Calculated properties

DFT-r2SCAN run on Y2NiZn [P21/m], +0.8% uniaxial strain along [001] finished: electronic density of states near the Fermi level (within about 0.2 eV) = 0.845 states/eV per atom, strain energy = 0.088 meV/atom, axial stress under uniaxial loading (tensile positive) = 0.213 GPa
GW (G0W0 from r2SCAN) run on monoclinic C₆Cl₄S₄ [P2₁/c] finished: calculated band gap = 3.12 eV